* CrVO4-type TiPO$_{4}$ [Cmcm]: GW (G0W0 from r2SCAN) calculated minimum vertical gap between the valence and conduction bands 2.71 eV, calculated energy gap including spin-orbit interaction 2.64 eV, Z(VBM) 0.70, Z$_{CBM}$ 0.71
* Sr2AlRuO6 [R-3m]: HSE06 calculated minimum vertical gap between the valence and conduction bands 2.56 eV
* LiGeSbF6 [P3]: r2SCAN+rVV10 calculated minimum vertical gap between the valence and conduction bands 4.68 eV, calculated energy gap including spin-orbit interaction 4.37 eV
* C$_{9}$H$_{12}$O$_{3}$ [P$\bar{1}$]: HSE06 calculated minimum vertical gap between the valence and conduction bands 5.16 eV, calculated energy gap including spin-orbit interaction 5.15 eV